Calculations on β-CuPd with DFT-r2SCAN yield a root-mean-square displacement of Pd along one axis at 0 K of 0.038 Å and a root-mean-square displacement of Cu along one axis at 0 K of 0.043 Å.

With DFT-r2SCAN, we obtain for orthopyroxene zinc metasilicate a root-mean-square displacement of Zn along one axis at 0 K of 0.044 Å, a root-mean-square displacement of Si along one axis at 0 K of 0.041 Å and a root-mean-square displacement of O along one axis at 0 K of 0.057 Å.

With DFT-r2SCAN, we obtain for rock-salt aluminum nitride a root-mean-square displacement of Al along one axis at 0 K of 0.042 Å and a root-mean-square displacement of N along one axis at 0 K of 0.047 Å.

Calculations on X1 phase YSO with DFT-r2SCAN yield a root-mean-square displacement of Y along one axis at 0 K of 0.035 Å, a root-mean-square displacement of Si along one axis at 0 K of 0.040 Å and a root-mean-square displacement of O along one axis at 0 K of 0.056 Å.

Calculations on TiFeSb (F-43m) with DFT-r2SCAN yield a root-mean-square displacement of Ti along one axis at 0 K of 0.045 Å, a root-mean-square displacement of Fe along one axis at 0 K of 0.040 Å and a root-mean-square displacement of Sb along one axis at 0 K of 0.033 Å.

With DFT-r2SCAN, we obtain for Ir3Zr5 (No. 193) a root-mean-square displacement of Zr along one axis at 0 K of 0.038 Å and a root-mean-square displacement of Ir along one axis at 0 K of 0.032 Å.

Calculations on LaKO2 (No. 166) with DFT-r2SCAN yield a root-mean-square displacement of K along one axis at 0 K of 0.061 Å, a root-mean-square displacement of La along one axis at 0 K of 0.034 Å and a root-mean-square displacement of O along one axis at 0 K of 0.063 Å.

With DFT-r2SCAN, we obtain for Rb3P6N11 (No. 213) a root-mean-square displacement of Rb along one axis at 0 K of 0.053 Å, a root-mean-square displacement of P along one axis at 0 K of 0.038 Å and a root-mean-square displacement of N along one axis at 0 K of 0.053 Å.